Computed values

YScN2 (space group R-3m, no. 166) by HSE06 hybrid DFT -> calculated min. direct gap 1.709 eV
BaCaAsF (101) surface (space group P4/nmm, no. 129), thickness t = 8.4 Å by HSE06 hybrid DFT (remark: doubtful: the cells may differ in a second way, such as a distortion that only some of them made, so their differences needn't come from the stated change) -> calculated min. direct gap 2.064 eV